DFT results

[r2SCAN meta-GGA] Ge3 O8 Sn1 (space group Immm): CBM shift per unit temperature at 300 K excluding lattice expansion = -0.13 meV/K, fixed-lattice zero-point renormalisation of the conduction band edge = -130 meV, conduction band edge shift at 300 K (fixed lattice) = -146 meV
[r2SCAN meta-GGA] hexagonal perovskite Ba5Nb4O15: CBM shift per unit temperature at 300 K excluding lattice expansion = -0.17 meV/K, fixed-lattice zero-point renormalisation of the conduction band edge = -226 meV, conduction band edge shift at 300 K (fixed lattice) = -243 meV
[r2SCAN meta-GGA] Cd1 S1 Se4 Zn4 (space group Imm2): CBM shift per unit temperature at 300 K excluding lattice expansion = -0.19 meV/K, fixed-lattice zero-point renormalisation of the conduction band edge = -28 meV, conduction band edge shift at 300 K (fixed lattice) = -73 meV
[r2SCAN meta-GGA] Bi1 O3 Sr1 (space group P21/c): temperature coefficient of the valence band edge at 300 K (fixed lattice) = 0.16 meV/K, ZPR_v at fixed lattice constants = 144 meV, electron–phonon renormalisation of the valence band maximum at 300 K with fixed lattice parameters = 160 meV
[r2SCAN meta-GGA] wurtzite-stannite copper cadmium germanium sulfide (space group Pmn21): CBM shift per unit temperature at 300 K excluding lattice expansion = -0.16 meV/K, fixed-lattice zero-point renormalisation of the conduction band edge = -38 meV, conduction band edge shift at 300 K (fixed lattice) = -69 meV
[r2SCAN meta-GGA] SrPdF4 (space group I4/mcm) (remark: By 300 K the gap moves by over half of itself, which is too much for a theory of second order): temperature coefficient of the valence band edge at 300 K (fixed lattice) = 1.13 meV/K, ZPR_v at fixed lattice constants = 401 meV, electron–phonon renormalisation of the valence band maximum at 300 K with fixed lattice parameters = 610 meV
[r2SCAN meta-GGA] S5 Sn1 Tb2 (space group Pbam): temperature coefficient of the valence band edge at 300 K (fixed lattice) = 0.29 meV/K, ZPR_v at fixed lattice constants = 63 meV, electron–phonon renormalisation of the valence band maximum at 300 K with fixed lattice parameters = 121 meV
[r2SCAN meta-GGA] α-lithium nitridovanadate: temperature coefficient of the valence band edge at 300 K (fixed lattice) = 0.12 meV/K, ZPR_v at fixed lattice constants = 159 meV, electron–phonon renormalisation of the valence band maximum at 300 K with fixed lattice parameters = 174 meV
[r2SCAN meta-GGA] layered lithium niobite: CBM shift per unit temperature at 300 K excluding lattice expansion = -0.42 meV/K, fixed-lattice zero-point renormalisation of the conduction band edge = -193 meV, conduction band edge shift at 300 K (fixed lattice) = -260 meV
[r2SCAN meta-GGA] β-gallium oxide (space group C2/m): CBM shift per unit temperature at 300 K excluding lattice expansion = -0.22 meV/K, fixed-lattice zero-point renormalisation of the conduction band edge = -143 meV, conduction band edge shift at 300 K (fixed lattice) = -178 meV
[r2SCAN meta-GGA] AgZn2AlS4 (space group I-42m): temperature coefficient of the valence band edge at 300 K (fixed lattice) = 0.20 meV/K, ZPR_v at fixed lattice constants = 72 meV, electron–phonon renormalisation of the valence band maximum at 300 K with fixed lattice parameters = 104 meV
[r2SCAN meta-GGA] In2S3 (space group Cc): temperature coefficient of the valence band edge at 300 K (fixed lattice) = 0.49 meV/K, ZPR_v at fixed lattice constants = 83 meV, electron–phonon renormalisation of the valence band maximum at 300 K with fixed lattice parameters = 190 meV